DFT results

TiHfN$_2$ (P$\bar{6}$m2)
functional: PW91
density of states within about 0.2 eV of the Fermi level: 0.283 states/eV per atom

SnGe$_2$SiO$_8$ (Imm2)
functional: rigid-ion Morse (force field)
volume: 9.8 Å³/atom